DFT results

* Sc2LaAlO6 in R3: SevenNet-0 (machine-learned potential) ΔE_f -3.38 eV atom⁻¹
* CsPbI2Br in Pmmm, started as P21/m: r2SCAN (remark: doubtful: it includes the strain energy of another functional's geometry) ΔE_f -1.38 eV atom⁻¹
* HfZr2NbSi4 in #47: PBEsol ΔE_f -0.55 eV atom⁻¹
* In3As2Sb in #156: PET-MAD-S 1.6 (machine-learned potential) ΔE_f -0.31 eV atom⁻¹
* CuAgN2O4 in Cm: PBE ΔE_f -0.16 eV atom⁻¹
* MoSn in #198: r2SCAN ΔE_f 0.28 eV atom⁻¹
* Mg2Zn3O5 in Cm: r2SCAN ΔE_f -2.16 eV atom⁻¹
* Ga3PAs2 in Pmm2: PET-OMAD-S (machine-learned potential) ΔE_f -0.34 eV atom⁻¹